Computed values

PBE run on CoCuSi2 (space group Pmn21), (100) surface, 3.4 Å film finished: work function = 4.63 eV